According to r2SCAN+rVV10, tetragonal NiCuZr₄ (#97) has a density of states within about 0.4 eV of the Fermi level of 1.085 states/eV per atom.

At the hybrid DFT (HSE06) level, Ga2NAs (Pmc21) shows a density of states within about 0.4 eV of the Fermi level of 0.018 states/eV per atom.

According to optB86b-vdW, Fe on the Ni site (Fe_Ni) in monoclinic NiZr₂Ge₂ (#12) (1 out of 6) has a density of states within about 0.4 eV of the Fermi level of 0.565 states/eV per atom.

At the r2SCAN+D3(BJ) level, In on the Nb site (In_Nb) in trigonal Nb₂C (niobium hemicarbide) (#164) (1 out of 18) shows a density of states within about 0.4 eV of the Fermi level of 0.399 states/eV per atom.

According to SOGGA, tetragonal GaAg₃Te₄ (#121) has a density of states within about 0.4 eV of the Fermi level of 0.578 states/eV per atom.

According to DFT (PBEsol), a neutral Zn vacancy defect (Vac_Zn) in hexagonal Zn₆Au₆Ca (#191) (supercell of 39 atoms) has a density of states within about 0.4 eV of the Fermi level of 0.333 states/eV per atom.

At the DFT (r2SCAN) level, Sn3Ge2 (Imm2) shows a density of states within about 0.4 eV of the Fermi level of 0.077 states/eV per atom.

According to DFT (LDA), Ga on the Al site (Ga_Al) (next to 4 Co and 4 Ni) in tetragonal Al₂Ni₃Co (#99) (1 out of 8) has a density of states within about 0.4 eV of the Fermi level of 1.183 states/eV per atom and a largest spin moment on one atom of 0.000 μB.